DFT results

We ran GGA-PBEsol on Tb2Mo3Si4 (space group P21/c) and found that its net magnetic moment μ is 1.31 μB/atom.
When Ni5Co (space group Cmmm, No. 65) is calculated with HSE (remark: doubtful: the cells may be in different spin or electronic states, so their differences needn't come from the stated change), the electronic DOS in a window of about ±0.4 eV centered on the Fermi energy is 0.356 states/eV per atom, the spin polarization near EF is -44.86 % and the maximum local spin moment is 2.134 μB.
We ran r²SCAN on the (100) surface of HfZr5N5 (space group C2/m) (14.5 Å film) and found that its theoretical band gap is 0.00 eV.
When manganese-site molybdenum in MnW2Ti (space group F-43m, No. 216) (1 in every 8 substituted) is calculated with BEEF-vdW, the electronic DOS in a window of about ±0.4 eV centered on the Fermi energy is 0.703 states/eV per atom.
We ran PET-OMAD-S (machine-learned potential) on La substituting for Ca in Ca2MgCu4Si3 (space group C222) (1 in 6) and found that its substitution energy E_sub is -0.68 eV.
When InCaBr3 (space group Cmcm, No. 63) is calculated with r²SCAN, the atomic volume is 32.8 Å³/atom.
We ran GGA-PBEsol on Sc6Pt4AlGa (space group C2/m) and found that its formation enthalpy is -1.02 eV per atom.
We ran r²SCAN on In4Al2P2Sb3As (space group Pm) and found that its electron effective mass is 0.06 mₑ.